Simulation summary

NaBH4 (P42/nmc), Zn substituting for B, 1 in 8
functional: AM05
remark: doubtful: it includes the strain energy of another functional's geometry
substitution energy E$_{sub}$: 4.33 eV

LiNbO3-type LiUO$_{3}$, substitutional Na on the Li site (NaLi), 1 in 8
functional: PBEsol
substitution energy E$_{sub}$: 0.67 eV

orthorhombic RuB$_{2}$ (ruthenium diboride) (Pmmn, #59), substitutional S on the B site (SB), 1 in 16
functional: PBEsol
substitution energy E$_{sub}$: 2.79 eV

cubic ScZrRuFe (F$\bar{4}$3m, #216), substitutional Ta on the Zr site (TaZr), 1 in 8
functional: r2SCAN
remark: doubtful
substitution energy E$_{sub}$: -0.25 eV

orthorhombic SnGe$_{2}$Si$_{7}$ (Imm2, #44), substitutional Ga on the Si site (GaSi) (site 4 of 7), 1 in 35
functional: optB86b-vdW
remark: doubtful: it includes the strain energy of another functional's geometry
substitution energy E$_{sub}$: 0.20 eV

Sr5BiAs2 (Fmmm), Ge substituting for As, 1 in 8
functional: SOGGA11
remark: doubtful: it includes the strain energy of another functional's geometry
substitution energy E$_{sub}$: 1.46 eV

orthorhombic La$_{2}$IrIn$_{8}$ (Cmmm, #65), substitutional Sr on the La site (SrLa), 1 in 6
functional: SevenNet-0 (machine-learned potential)
substitution energy E$_{sub}$: 0.68 eV

cubic Ti$_{4}$Co$_{7}$Ge$_{6}$ (Im$\bar{3}$m, #229), substitutional Ir on the Ge site (IrGe), 1 in 12
functional: PBEsol
substitution energy E$_{sub}$: 1.03 eV

In2Te5 (P1), C substituting for In (site 2 of 2), 1 in 8
functional: MACE-MPA-0+D3(BJ) (machine-learned potential)
remark: doubtful
substitution energy E$_{sub}$: 4.38 eV

tetragonal La$_{4}$HfAs$_{5}$ (I4, #79), substitutional P on the As site (PAs) (next to 2 Hf and 4 La), 1 in 15
functional: PBEsol
substitution energy E$_{sub}$: -0.12 eV

trigonal Hf$_{6}$PtGe$_{2}$ (P31m, #157), substitutional Au on the Pt site (AuPt), 1 in 6
functional: HSE06
remark: doubtful: it includes the strain energy of another functional's geometry
substitution energy E$_{sub}$: 1.60 eV

cubic LiTaCoGa (F$\bar{4}$3m, #216), substitutional Nb on the Ta site (NbTa), 1 in 8
functional: LDA
remark: doubtful: it includes the strain energy of another functional's geometry
substitution energy E$_{sub}$: -0.09 eV

tetragonal SrMgAlSn$_{2}$ (I$\bar{4}$m2, #119), substitutional Sb on the Sn site (SbSn), 1 in 10
functional: PET-MAD-S 1.6 (machine-learned potential)
substitution energy E$_{sub}$: -0.48 eV

orthorhombic BaCaZnSe$_{3}$ (Cmcm, #63), substitutional La on the Ba site (LaBa), 1 in 6
functional: SOGGA11
remark: doubtful: it includes the strain energy of another functional's geometry
substitution energy E$_{sub}$: 0.98 eV

rhombohedral NiO (nickel monoxide) (R$\bar{3}$m, #166), substitutional Rh on the Ni site (RhNi), 1 in 14
functional: PBEsol
substitution energy E$_{sub}$: 1.83 eV

tetragonal TaPd$_{6}$Te (P4/mmm, #123), substitutional Fe on the Pd site (FePd) (next to 8 Pd and 4 Ta), 1 in 24
functional: r²SCAN+rVV10
remark: doubtful: it includes the strain energy of another functional's geometry
substitution energy E$_{sub}$: 0.76 eV

trigonal HfTi$_{9}$Ge$_{6}$ (P312, #149), substitutional C on the Ge site (CGe), 1 in 12
functional: r²SCAN+SOC
remark: doubtful: it includes the strain energy of another functional's geometry
substitution energy E$_{sub}$: 1.96 eV

rhombohedral Sc$_{4}$Ru$_{2}$GaSn (R$\bar{3}$m, #166), substitutional Cd on the Ga site (CdGa), 1 in 4
functional: rev-vdW-DF2
remark: doubtful: it includes the strain energy of another functional's geometry
substitution energy E$_{sub}$: 0.85 eV

orthorhombic La$_{2}$PdCu$_{3}$Sn$_{4}$ (C222, #21), substitutional Al on the Sn site (AlSn) (site 2 of 3), 1 in 12
functional: HSE06
remark: doubtful: it includes the strain energy of another functional's geometry
substitution energy E$_{sub}$: -0.01 eV

rhombohedral MoAl$_{5}$ (R$\bar{3}$c, #167), substitutional Ni on the Al site (NiAl) (next to 9 Al and 3 Mo), 1 in 40
functional: r²SCAN+rVV10
remark: doubtful
substitution energy E$_{sub}$: -0.20 eV

Pd9CuSn2 (P4/mmm), In substituting for Pd (site 1 of 4), 1 in 18
functional: PBEsol
substitution energy E$_{sub}$: -1.72 eV

orthorhombic Ti$_{4}$GeN$_{2}$ (Cmcm, #63), substitutional Sn on the Ge site (SnGe), 1 in 6
functional: PBEsol
substitution energy E$_{sub}$: 1.44 eV

orthorhombic In$_{4}$AlSb$_{5}$ (F222, #22), substitutional Mg on the In site (MgIn) (site 2 of 2), 1 in 12
functional: LDA
remark: doubtful: it includes the strain energy of another functional's geometry
substitution energy E$_{sub}$: 0.14 eV

tetragonal Ca$_{2}$Cu$_{4}$Si$_{3}$P (P4mm, #99), substitutional C on the P site (CP), 1 in 4
functional: AM05
remark: doubtful: it includes the strain energy of another functional's geometry
substitution energy E$_{sub}$: 3.10 eV